Simulation summary

AuSc16Ge11 in P-4 / r²SCAN / shear modulus 46 GPa / Young's modulus 116 GPa
MoAuN2(10-10) in P63/mmc / GGA-PBEsol / work function 5.15 eV
Zr2C in P-3m1 / r²SCAN+rVV10 / shear modulus 53 GPa / Young's modulus 139 GPa
BaLa2NiO5 in P-421m, (100) surface / r²SCAN+U+rVV10 (remark: may be polar) / surface energy 1.67 J/m2
Zr2NiN2Se2 in R-3m / r²SCAN / largest atomic moment 1.37 μB / magnetisation 0.00 T / lead of parallel spins over the best other order -5 meV per magnetic atom
PaInBa2O6 in R-3, K dopant on a Ba site / r²SCAN, against HSE06's band edges / defect's donor level, below the conduction-band bottom 4.92 eV / dopant acceptor level above the valence-band top 0.28 eV / defect's deepest level, from the nearer band edge 0.28 eV
Al2GaKTe4 in C2/c / r²SCAN / bulk modulus 17 GPa
CuTi47Hf15Si in Pm / r²SCAN / density 7.11 g/cm³ / cohesive energy 5.05 eV/atom / states at Fermi level 0.876 per eV per atom
Al7Cu16Sc6 in Fm-3m / r²SCAN / density 5.82 g/cm³ / energy above competing phases -15 meV/atom / cohesive energy 4.25 eV/atom / states at Fermi level 0.39 per eV per atom
Li3PtCu5Sn3 in Cmc21 / r²SCAN / energy of formation -0.27 eV/atom
EuGe39Se32S8 in P1 / r²SCAN / theoretical band gap 0.48 eV
BaGeN2 in Cmce / r²SCAN / shear modulus 28 GPa / Young's modulus 77 GPa
TcTaC2 in Imm2 / r²SCAN / shear modulus 229 GPa / Young's modulus 562 GPa
GaSr3Sb3 in P21/c / r²SCAN+rVV10 / energy of formation -1.06 eV/atom
Pt3Hg2Zn2 in C2/m / LDA / energy of formation -0.27 eV/atom
TcCsO4 in Pnma / r²SCAN+rVV10 / energy of formation -1.88 eV/atom